Experiment gives GaSb (F-43m) an ionisation energy of 4.76 eV. With PBE, we obtain for the GaSb(001) surface (Pa-3, #205) (3.8 Å film) a valence band maximum below the vacuum level of 5.2 eV.

Calculations on the ordered Mg0.5Hg0.5Se(11-20) surface (R3m, #160) (8.6 Å film) with HSE06@PBE yield a valence band maximum below the vacuum level of 6.4 eV.